Calculated properties

SrAg4Sb2 (R-3m), dilute Si solute by DFT (r2SCAN) (remark: it replaces Sb; with a chemical potential of 0.0 eV for the replaced atom) -> heat of solution from its element 0.91 eV
L12 Al3Sc (Pm-3m, no. 221), isolated Mn impurity by DFT (r2SCAN) (remark: it replaces Sc; with a chemical potential of -1.92 eV for the replaced atom) -> heat of solution from its element -0.21 eV
tetragonal Ni8Fe (I4/mmm, no. 139), isolated P impurity by DFT (r2SCAN) (remark: it replaces Fe; with a chemical potential of -0.54 eV for the replaced atom) -> heat of solution from its element -0.88 eV
orthorhombic InNi2La2 (Pbam, no. 55), isolated Rh impurity by DFT (r2SCAN) (remark: it replaces Ni; with a chemical potential of -0.35 eV for the replaced atom) -> heat of solution from its element -1.25 eV
orthorhombic PdHfSb (Pnma, no. 62), isolated Pt impurity by DFT (r2SCAN) (remark: it replaces Sb; with a chemical potential of -0.64 eV for the replaced atom) -> heat of solution from its element -1.71 eV
rhombohedral Sb (R-3m), dilute Mn solute by r2SCAN+rVV10 (remark: it replaces Sb) -> heat of solution from its element 0.57 eV, heat of solution at saturation 1.05 eV, change of volume -15.8 Å³ per solute atom, solute moment 4.3 μB
cubic Ti4ON3 (Pm-3m, no. 221), isolated Te impurity by DFT (r2SCAN) (remark: it replaces N; with a chemical potential of -2.92 eV for the replaced atom) -> heat of solution from its element 6.66 eV
tetragonal CuTiBaAs2 (I-4m2, no. 119), isolated Al impurity by DFT (r2SCAN) (remark: it replaces Ti; with a chemical potential of -1.73 eV for the replaced atom) -> heat of solution from its element -0.90 eV
D03 AlCu3, isolated Mg impurity by DFT (r2SCAN) (remark: it replaces Al; with a chemical potential of -0.61 eV for the replaced atom) -> heat of solution from its element 0.05 eV
L12 Fe3Ga (Pm-3m), dilute Cr solute by DFT (r2SCAN) (remark: it replaces Fe; with a chemical potential of -0.14 eV for the replaced atom) -> heat of solution from its element 0.86 eV
hexagonal Al3Zr3C5 (P6_3/mmc, no. 194), isolated V impurity by DFT (r2SCAN) (remark: it replaces Al; with a chemical potential of -0.5 eV for the replaced atom) -> heat of solution from its element 0.00 eV
AlNb2C MAX phase (P6_3/mmc, no. 194), isolated Bi impurity by DFT (r2SCAN) (remark: it replaces Al; with a chemical potential of -0.49 eV for the replaced atom) -> heat of solution from its element 0.89 eV
cubic perovskite SrNbO3 (Pm-3m), dilute Co solute by DFT (r2SCAN) (remark: it replaces Nb; with a chemical potential of -0.12 eV for the replaced atom) -> heat of solution from its element 1.74 eV
post-perovskite IrCaO3, isolated Bi impurity by DFT (r2SCAN) (remark: it replaces Ca; with a chemical potential of -5.29 eV for the replaced atom) -> heat of solution from its element -0.60 eV
WC-type MoN (P-6m2), dilute Mn solute by DFT (r2SCAN) (remark: it replaces Mo; with a chemical potential of 0.0 eV for the replaced atom) -> heat of solution from its element -0.88 eV
Zr3Te (I-4), dilute Si solute by DFT (r2SCAN) (remark: it replaces Te; with a chemical potential of -2.31 eV for the replaced atom) -> heat of solution from its element -2.45 eV
graphite (C) (P6_3/mmc, no. 194), isolated Ge impurity by r2SCAN+rVV10 (remark: it replaces C) -> heat of solution from its element 5.79 eV, heat of solution at saturation 5.79 eV, change of volume 9.7 Å³ per solute atom, strongest binding with a neighbouring vacancy 7.84 eV
trigonal Hf6CO (P-31c, no. 163), isolated Te impurity by DFT (r2SCAN) (remark: it replaces Hf; with a chemical potential of -0.06 eV for the replaced atom) -> heat of solution from its element 1.76 eV
bcc Cr, isolated Zr impurity by DFT (r2SCAN) (remark: it replaces Cr) -> heat of solution from its element 1.84 eV, heat of solution at saturation 1.84 eV, change of volume 12.3 Å³ per solute atom, solute moment 0.3 μB
C15 Co2Ti, isolated Si impurity by DFT (r2SCAN) (remark: it replaces Co; with a chemical potential of 0.0 eV for the replaced atom) -> heat of solution from its element -1.39 eV
MnP-type PdGe (Pnma), dilute Nb solute by DFT (r2SCAN) (remark: it replaces Pd; with a chemical potential of -0.84 eV for the replaced atom) -> heat of solution from its element 0.02 eV
tetragonal NiSrGe3 (I4mm, no. 107), isolated Ag impurity by DFT (r2SCAN) (remark: it replaces Ni; with a chemical potential of -0.6 eV for the replaced atom) -> heat of solution from its element 0.38 eV
hexagonal Zn2Ca (P6_3/mmc, no. 194), isolated In impurity by DFT (r2SCAN) (remark: it replaces Zn; with a chemical potential of -0.34 eV for the replaced atom) -> heat of solution from its element -0.70 eV
tetragonal Ru2ThSi2 (I4/mmm, no. 139), isolated P impurity by DFT (r2SCAN) (remark: it replaces Si; with a chemical potential of -1.94 eV for the replaced atom) -> heat of solution from its element -2.52 eV
Ti8AlC4 (I4/m), dilute In solute by DFT (r2SCAN) (remark: it replaces Al; with a chemical potential of -0.95 eV for the replaced atom) -> heat of solution from its element -1.19 eV
tetragonal Nb5Ba2O9 (P4/mmm, no. 123), isolated Sb impurity by DFT (r2SCAN) (remark: it replaces Nb; with a chemical potential of -0.64 eV for the replaced atom) -> heat of solution from its element 3.45 eV
ζ-Mn2N (Pbcn), dilute O solute on N's site by DFT (r2SCAN) (remark: with a chemical potential of -1.41 eV for the replaced atom) -> heat of solution from its element -2.96 eV
tetragonal Ni2SrP2 (I4/mmm, no. 139), isolated Si impurity by DFT (r2SCAN) (remark: it replaces P; with a chemical potential of -0.56 eV for the replaced atom) -> heat of solution from its element 0.27 eV
tetragonal Au2V3 (I4/mmm, no. 139), isolated Cu impurity by DFT (r2SCAN) (remark: it replaces Au; with a chemical potential of -0.21 eV for the replaced atom) -> heat of solution from its element 0.22 eV
tetragonal Pt5Co4 (I4/mmm, no. 139), isolated Cu impurity by DFT (r2SCAN) (remark: it replaces Co; with a chemical potential of -0.1 eV for the replaced atom) -> heat of solution from its element -0.12 eV
L12 PtNi3 (Pm-3m, no. 221), isolated As impurity by DFT (r2SCAN) (remark: it replaces Pt; with a chemical potential of -0.36 eV for the replaced atom) -> heat of solution from its element -0.49 eV
Nb3VS6 (P6322), dilute Ni solute by DFT (r2SCAN) (remark: it replaces V; with a chemical potential of -2.85 eV for the replaced atom) -> heat of solution from its element -0.77 eV